Simulation summary

1. monoclinic Ga₂O₃, lithium–lithium complex (Li(Ga)–Li(Ga)), charge 0, on the Ga site with 4 O at 1.84 to 1.87 Å, atom: O with 1 Li at 1.85 Å and 2 Ga at 1.87 Å, 1.8 Å from the defect: HSE06 ΔSCF on r2SCAN geometries (remark: such values missed their lab check) O 1s binding energy shift with respect to the corresponding site in the pristine bulk -1.29 eV, O 1s binding energy minus its site-averaged value in the defect-free lattice -1.52 eV
2. a-InGaZnO (In:Ga:Zn = 3:1:2), O atom (neighbours Ga at 1.88 Å (which has 5 O), Zn at 2.07 Å (5 O), In at 2.08 Å (5 O), Zn at 2.27 Å (5 O); 3.16 Å from the defect) at an O vacancy (charge +2; the missing O was bonded to 3 In; nearest metals In at 2.5 Å, In at 2.6 Å, In at 3.0 Å, Zn at 3.2 Å and Zn at 3.4 Å): r2SCAN ΔSCF (remark: not checked against measurements; a learned potential made the glass; without the cell's charged background, about 0.2 eV higher per unit of positive charge) ΔEB(O 1s) with respect to the pristine-film O average 0.08 eV
3. amorphous HfO₂ film on amorphous InGaZnO₄, O atom (bonded to 3 Zn at 1.92 to 2.09 Å and 1 In at 2.10 Å; 2.9 Å from the defect's centre; 0.2 Å into the amorphous InGaZnO4 from the interface) at an O vacancy with added F (charge +1; 0.9 Å into the amorphous InGaZnO4 from the interface) in a stack: r2SCAN ΔSCF on HSE06 geometries (remark: atoms' shifts narrowly missed their lab check; one small model of the interface; includes a wider rearrangement of the stack) O 1s chemical shift from the average binding energy in the bulk-like region of the amorphous InGaZnO₄ in the absence of the defect -0.15 eV
4. indium gallium oxide (amorphous, 2 In per 1 Ga), O atom (neighbours Ga at 1.96 Å (which has 5 O), In at 2.08 Å (6 O), In at 2.08 Å (5 O); 2.61 Å from the defect) at an O vacancy holding one H (charge +1; as H on metal; the missing O was bonded to 4 In; nearest metals In at 2.2 Å, In at 2.2 Å, In at 2.4 Å, In at 2.6 Å and In at 3.6 Å): LAK ΔSCF on r2SCAN geometries (remark: not checked against measurements; a learned potential made the glass; without the cell's charged background, about 0.2 eV higher per unit of positive charge) ΔEB(O 1s) with respect to the pristine-film O average -0.42 eV
5. Si(110), with one H on each top Si atom, O atom (in HO4Ru; bonded to Ru, and to Si of the surface; O-Ru 2.05 Å, O-surface Si 1.61 Å; one of 2 alike) of reacted RuO4 (split into HO3Ru (with H from the slab, on Si) and O (on Si)), coverage 0.80 per nm²: PBEsol ΔSCF on r2SCAN+rVV10 geometries (remark: not checked against measurements; other products may be lower) O 1s core-level shift (CLS) from the line of O bound to Ru in gas-phase RuO₄ -5.23 eV
6. a-InGaZnO (In:Ga:Zn = 10:1:1), O atom (neighbours Zn at 1.92 Å (which has 5 O), In at 2.08 Å (5 O), In at 2.33 Å (6 O), In at 2.34 Å (3 O); 3.54 Å from the defect) at an O vacancy with one H 2.1 Å away (charge -1; as H on metal; the missing O was bonded to 3 In and 1 Zn; the metals nearest to the vacant site are In at 1.6 Å, In at 1.8 Å, Zn at 2.4 Å, In at 2.8 Å and In at 3.5 Å): LAK ΔSCF on r2SCAN geometries (remark: not checked against measurements; a learned potential made the glass; it may ionize in a larger cell; metals trap two of the electrons, and in HSE06 such forms are almost never as stable as charge +1; without the cell's charged background, about 0.2 eV higher per unit of positive charge) ΔEB(O 1s) with respect to the pristine-film O average -0.44 eV
7. indium gallium oxide (amorphous, 1 In per 5 Ga), O atom (neighbours Ga at 1.84 Å (which has 5 O), Ga at 1.96 Å (5 O), Ga at 1.98 Å (5 O), Ga at 2.21 Å (5 O)), non-defective cell, melt-quench realization 8: r2SCAN ΔSCF (remark: not checked against measurements; a learned potential made the glass) ΔEB(O 1s) with respect to the pristine-film O average -0.05 eV
8. amorphous SiO2 on amorphous InGaZnO4 (model 2), O atom (bonded to 1 H at 0.97 Å and 1 Si at 1.58 Å with an angle of 128°; bonded to the added H; 4.2 Å into the amorphous SiO2 from the interface) at an O vacancy with added H (charge +3; 4.6 Å into the amorphous SiO2 from the interface) in a stack: PBEsol ΔSCF on HSE06 geometries (remark: atoms' shifts narrowly missed their lab check; one small model of the interface; includes a wider rearrangement of the stack; atoms move off their sites; the passivant doesn't stay bonded at the defect; includes this model's interface dipole) O 1s chemical shift from the average binding energy in the bulk-like region of the amorphous InGaZnO₄ in the absence of the defect 3.33 eV, O 1s ΔBE (initial-state part, ref. mean BE inside a-InGaZnO₄ without the defect) 1.36 eV, screening contribution to the O 1s binding-energy shift with respect to the average inside the a-InGaZnO₄ without the defect 1.97 eV
9. a-InGaZnO (In:Ga:Zn = 2:3:1), O atom (neighbours Ga at 1.84 Å (which has 4 O), Ga at 1.86 Å (4 O), Zn at 2.01 Å (5 O)), non-defective cell, melt-quench realization 3: LAK ΔSCF on r2SCAN geometries (remark: not checked against measurements; a learned potential made the glass) ΔEB(O 1s) with respect to the pristine-film O average 0.00 eV
10. monoclinic HfO2(001) on amorphous SiO2, O atom (bonded to 4 Hf at 2.08 to 2.42 Å; 2.1 Å from the defect's centre; 5.3 Å into the monoclinic HfO2 from the interface) at an O vacancy (charge +2; 5.9 Å into the monoclinic HfO2 from the interface) in a stack: PBEsol ΔSCF on HSE06 geometries (remark: atoms' shifts narrowly missed their lab check; one small model of the interface) O 1s BE shift vs. the mean BE inside defect-free m-HfO₂ 1.10 eV, initial-state component of the O 1s CLS vs. the mean line in the interior of pristine m-HfO₂ 1.16 eV, final-state (screening) contribution to the O 1s binding-energy shift with respect to the mean peak position inside the monoclinic HfO₂ without the defect -0.06 eV
11. a-InGaZnO (In:Ga:Zn = 2:1:2), O atom (neighbours Ga at 1.85 Å (which has 4 O), Zn at 1.86 Å (3 O), Zn at 1.92 Å (4 O); 3.38 Å from the defect) at an O vacancy holding one H (charge +1; as H on metal; the missing O was bonded to 2 In and 1 Zn; nearest metals In at 2.1 Å, Zn at 2.5 Å, Zn at 2.6 Å, In at 2.7 Å and Zn at 3.2 Å): r2SCAN ΔSCF (remark: not checked against measurements; a learned potential made the glass; without the cell's charged background, about 0.2 eV higher per unit of positive charge) ΔEB(O 1s) with respect to the pristine-film O average -0.13 eV
12. hydroxylated monoclinic ZrO2(001), with 7.5 bridging OH per nm², O atom (in C5H7O2; bonded to C, and to Zr of the surface) of reacted acetylacetone (enol) (split into C5H7O2 (on Zr) and H (on O)), coverage 0.93 per nm²: r2SCAN ΔSCF on r2SCAN+rVV10 geometries (remark: not checked against measurements; other products may be lower) ΔBE(O 1s) relative to gas-phase acacH (O bonded to C) -0.95 eV, initial-state part of the O 1s shift (relative to O bonded to C in gaseous Hacac) 0.43 eV, final-state (screening) contribution to the O 1s core-level binding-energy shift relative to O bonded to C in gaseous Hacac -1.38 eV
13. pristine molybdenum (110) substrate, O atom (bonded to C, and to Mo of the surface) of intact adsorbed Cr(CO)6, adsorbate coverage of 0.89 per nm²: PBEsol ΔSCF on r2SCAN+rVV10 geometries (remark: not checked against measurements) O 1s binding energy shift relative to O bonded to C in gas-phase Cr(CO)₆ (work function of the adsorbate-free surface added) -4.44 eV
14. Ir(111)-(2×2) with 0.25 ML of O in fcc sites, O atom (bonded to C; O-C 1.18 Å; one of 2 alike) of intact adsorbed dicobalt hexacarbonyl tert-butylacetylene, adsorbate coverage of 0.98 per nm²: r2SCAN ΔSCF on r2SCAN+rVV10 geometries (remark: not checked against measurements; at best metastable, as a reacted form is lower) ΔEB(O 1s) + Φ(adsorbate-free surface), relative to gaseous Co2(CO)6(HC≡CtBu), O bonded to C -2.70 eV, initial-state part of the O 1s shift (relative to O bonded to C in gaseous CCTBA, after adding the adsorbate-free surface's work function) -0.14 eV, final-state (screening) part of the O 1s shift (relative to O bonded to C in gaseous CCTBA, after adding the adsorbate-free surface's work function) -2.56 eV
15. amorphous HfO₂ film on amorphous Al₂O₃, O atom (bonded to 1 Al at 1.95 Å and 3 Hf at 2.15 to 2.25 Å; 4.5 Å from the defect's centre; 1.2 Å into the amorphous HfO2 from the interface) at interstitial H (charge -1; 3.5 Å into the amorphous HfO2 from the interface) in a stack: PBEsol ΔSCF on HSE06 geometries (remark: atoms' shifts narrowly missed their lab check; one small model of the interface; includes a wider rearrangement of the stack) O 1s chemical shift from the average binding energy in the bulk-like region of the amorphous HfO₂ in the absence of the defect 0.34 eV, O 1s ΔBE (initial-state part, ref. mean BE inside a-HfO₂ without the defect) 0.07 eV, screening contribution to the O 1s binding-energy shift with respect to the average inside the a-HfO₂ without the defect 0.27 eV
16. amorphous In-Ga-Zn oxide (In:Ga:Zn = 1:3:2), O atom (neighbours Ga at 1.84 Å (which has 4 O), Zn at 1.90 Å (4 O), Zn at 1.91 Å (4 O); 3.25 Å from the defect) at an O vacancy (charge 0; the missing O was bonded to 2 In and 1 Ga; nearest metals In at 1.3 Å, In at 1.8 Å, Ga at 2.9 Å, Zn at 3.3 Å and Zn at 3.5 Å): HSE06 ΔSCF on r2SCAN geometries (remark: not checked against measurements; a learned potential made the glass) ΔEB(O 1s) with respect to the pristine-film O average -0.15 eV
17. HfO₂/SiO₂/Si(110), O atom (bonded to 3 Hf at 2.02 to 2.28 Å; 5.2 Å from the defect's centre; 3.2 Å into the amorphous HfO2 from the SiO2/HfO2 interface nearest the channel's lower face) at interstitial H (charge +1; 5.2 Å into the amorphous HfO2 from the SiO2/HfO2 interface nearest the channel's lower face) in a stack: HSE06 ΔSCF (remark: atoms' shifts narrowly missed their lab check; one small model of the interface; includes a wider rearrangement of the stack; includes this model's interface dipole) O 1s BE shift vs. the mean BE inside defect-free a-SiO₂ on the channel's top surface -1.27 eV
18. ZrO2/SiO2 on Si(001), O atom (bonded to 2 Si at 1.64 to 1.66 Å with an angle of 142°; 3.2 Å from the defect's centre; at the Si/SiO2 interface at the channel's upper face) at interstitial H (charge -1; 2.8 Å into the amorphous SiO2 from the Si/SiO2 interface at the channel's upper face) in a stack: r2SCAN ΔSCF on HSE06 geometries (remark: atoms' shifts narrowly missed their lab check; one small model of the interface; atoms move off their sites) ΔEB(O 1s) relative to the same atom in the defect-free system -0.10 eV
19. amorphous Al₂O₃ film on amorphous InGaZn₄O₇, O atom (bonded to 2 Al at 1.79 to 1.81 Å and 1 Zn at 1.92 Å; bonded to the added Zn; 5.2 Å into the amorphous Al2O3 from the interface) at Zn on Al's site (charge -1; 5.2 Å into the amorphous Al2O3 from the interface) in a stack: r2SCAN ΔSCF on HSE06 geometries (remark: atoms' shifts narrowly missed their lab check; one small model of the interface) ΔEB(O 1s) relative to the same atom in the defect-free system -1.14 eV
20. a-InGaZnO (In:Ga:Zn = 2:1:3), O atom (of a hydroxyl; neighbours Ga at 1.94 Å (which has 4 O), Zn at 2.03 Å (4 O), Zn at 2.28 Å (5 O); H at 0.986 Å; 0.99 Å from the defect) at interstitial H (charge -1; as a hydroxyl; nearest metals Zn at 2.4 Å, Ga at 2.4 Å, Zn at 2.4 Å, Zn at 2.7 Å and Ga at 3.1 Å): r2SCAN ΔSCF (remark: a learned potential made the glass; it may ionize in a larger cell; metals trap two of the electrons, and in HSE06 such forms are almost never as stable as charge +1; without the cell's charged background, about 0.2 eV higher per unit of positive charge) ΔEB(O 1s) with respect to the pristine-film O average 1.88 eV
21. a-InGaZnO (In:Ga:Zn = 5:1:6), O atom (neighbours In at 2.08 Å (which has 5 O), In at 2.17 Å (5 O), In at 2.18 Å (5 O), In at 2.32 Å (6 O)), non-defective cell, melt-quench realization 6: r2SCAN ΔSCF (remark: not checked against measurements; a learned potential made the glass) ΔEB(O 1s) with respect to the pristine-film O average 0.25 eV
22. Al₂O₃-covered, indium-terminated InP(001), O atom (bonded to 2 Al at 1.80 to 1.81 Å and 1 In at 2.25 Å; 2.3 Å from the defect's centre; 1.1 Å into the amorphous Al2O3 from the interface) at an In dangling bond (backed by two P and one O) (charge +1; 0.6 Å into the InP from the interface) in a stack: PBEsol ΔSCF on HSE06 geometries (remark: atoms' shifts narrowly missed their lab check; one small model of the interface; the defect has rebonded away from its first site) ΔEB(O 1s) relative to the same atom in the defect-free system 0.54 eV, O 1s binding-energy shift excluding final-state screening, vs. the same atom with no defect 0.65 eV, screening part of the defect-induced O 1s core-level shift (same atom, with vs. without the defect) -0.11 eV
23. α-cristobalite SiO₂(101) with OSiMe3 and OH coverages of 2.4 and 2.4 nm⁻², O atom (in a molecule with no bond to the surface; bonded to C; accepting an H bond from O) of intact adsorbed tBuCOOH, adsorbate coverage of 0.61 per nm²: r2SCAN ΔSCF on r2SCAN+rVV10 geometries (remark: not checked against measurements; one of several forms of this termination; at best metastable, as a reacted form is lower) core-level O 1s binding-energy shift (relative to O bonded to C in gaseous tBuCOOH) -0.92 eV, initial-state part of the O 1s shift (relative to O bonded to C in gaseous tBuCOOH) 0.12 eV, final-state (screening) part of the O 1s shift (relative to O bonded to C in gaseous tBuCOOH) -1.04 eV
24. amorphous Al2O3 with 7.2 OH per nm², O atom (bonded to C and Si; accepting an H bond from O) of intact adsorbed SiPh(OMe)3, coverage 0.45 per nm²: PBEsol ΔSCF on r2SCAN+rVV10 geometries (remark: not checked against measurements; one small patch, and a learned potential made the glass; the surface is metastable, as it has a lower form) core-level O 1s binding-energy shift (relative to O bonded to C and Si in gaseous SiPh(OMe)3) 0.36 eV
25. monoclinic-phase HfO₂(010) between two Pt(111) electrodes, O atom (bonded to 4 Hf at 2.14 to 2.25 Å; 3.6 Å from the defect's centre; 4.2 Å into the monoclinic HfO2(010) from the electrode's outer plane) at F on O's site (2.4 Å into the monoclinic HfO2(010) from the electrode's outer plane) in a stack: LAK ΔSCF on r2SCAN geometries (remark: atoms' shifts narrowly missed their lab check; one small model of the interface; the shift's zero is unsure by a few tenths of an eV) O 1s core-level shift relative to the mean binding energy 3 to 5.5 Å from the metal in defect-free monoclinic HfO₂(010) 0.13 eV
26. amorphous HfO2 on monolayer WS2, O atom (bonded to 1 H at 0.96 Å and 2 Hf at 2.09 to 2.26 Å; bonded to the added H; 1.3 Å into the amorphous HfO2 from the interface) at interstitial H (charge +1; 0.5 Å into the amorphous HfO2 from the interface) in a stack: PBEsol ΔSCF on HSE06+D3(BJ) geometries (remark: atoms' shifts narrowly missed their lab check; one small model of the interface) O 1s chemical shift from the average binding energy in the bulk-like region of the amorphous HfO₂ in the absence of the defect 1.48 eV, O 1s ΔBE (initial-state part, ref. mean BE inside a-HfO₂ without the defect) 0.97 eV, screening contribution to the O 1s binding-energy shift with respect to the average inside the a-HfO₂ without the defect 0.51 eV
27. indium gallium oxide (amorphous, 1 In per 2 Ga), O atom (neighbours Ga at 1.84 Å (which has 4 O), Ga at 1.91 Å (4 O), Ga at 1.94 Å (3 O); 2.43 Å from the defect) at an O vacancy (charge 0; the missing O was bonded to 2 In and 1 Ga; nearest metals Ga at 1.4 Å, In at 2.1 Å, In at 2.5 Å, Ga at 2.9 Å and Ga at 3.3 Å): r2SCAN ΔSCF (remark: not checked against measurements; a learned potential made the glass) ΔEB(O 1s) with respect to the pristine-film O average 0.36 eV
28. cubic Y₂O₃ (Ia3̄, no. 206), vacancy–zirconium complex (v(Y)–Zr(Y)), charge -2, on the Y site with 6 O at 2.28 Å and the Y site with 6 O at 2.25 to 2.33 Å, atom: O with 3 Y at 2.13 to 2.24 Å, 2.6 Å from the defect: PBEsol ΔSCF on r2SCAN geometries (remark: such values missed their lab check) O 1s BE shift vs. pristine crystal -1.22 eV
29. amorphous In-Ga-Zn oxide (In:Ga:Zn = 1:3:6), O atom (neighbours Ga at 1.85 Å (which has 4 O), Zn at 1.97 Å (3 O), Zn at 2.04 Å (5 O), Zn at 2.21 Å (4 O); 2.92 Å from the defect) at an O vacancy (charge 0; the missing O was bonded to 1 Ga and 3 Zn; nearest metals Ga at 1.6 Å, Zn at 1.6 Å, Zn at 2.1 Å, Zn at 2.4 Å and Ga at 3.4 Å): r2SCAN ΔSCF (remark: not checked against measurements; a learned potential made the glass) ΔEB(O 1s) with respect to the pristine-film O average 0.04 eV
30. gallium zinc oxide (amorphous, 1 Ga per 1 Zn), O atom (of a hydroxyl; neighbours Ga at 1.91 Å (which has 4 O), Zn at 2.03 Å (4 O), Zn at 2.12 Å (4 O); H at 1.027 Å; 1.03 Å from the defect) at interstitial H (charge -1; as a hydroxyl; nearest metals Zn at 2.5 Å, Ga at 2.5 Å, Zn at 2.5 Å, Ga at 2.6 Å and Ga at 3.0 Å): r2SCAN ΔSCF (remark: a learned potential made the glass; metals trap two of the electrons; includes a lasting rearrangement of the glass; without the cell's charged background, about 0.2 eV higher per unit of positive charge) ΔEB(O 1s) with respect to the pristine-film O average 1.60 eV
31. slab of orthorhombic Hf₀.₅Zr₀.₅O₂ between the (001) faces of two tungsten electrodes, O atom (bonded to 2 Hf at 2.12 to 2.26 Å and 2 Zr at 2.17 to 2.23 Å; 3.6 Å from the defect's centre; 4.1 Å into the orthorhombic Hf0.5Zr0.5O2 from the electrode's outer plane that the polarization points towards) at interstitial H (1.4 Å outside the electrode's outer plane that the polarization points towards) in a stack: r2SCAN ΔSCF (remark: atoms' shifts narrowly missed their lab check; one small model of the interface; the shift's zero is unsure by a few tenths of an eV) O 1s CLS referenced to the mean line 3 to 5.5 Å from the electrode in the orthorhombic Hf₀.₅Zr₀.₅O₂ without the defect 0.20 eV
32. gallium zinc oxide (amorphous, 5 Ga per 1 Zn), O atom (neighbours Ga at 1.82 Å (which has 4 O), Ga at 1.84 Å (3 O), Ga at 1.88 Å (5 O); 2.59 Å from the defect) at an O vacancy holding two H (charge 0; as two H on metals; the missing O was bonded to 3 Ga; nearest metals Ga at 1.7 Å, Ga at 1.9 Å, Ga at 2.3 Å, Ga at 3.3 Å and Ga at 3.4 Å): HSE06 ΔSCF on r2SCAN geometries (remark: not checked against measurements; a learned potential made the glass) ΔEB(O 1s) with respect to the pristine-film O average 0.05 eV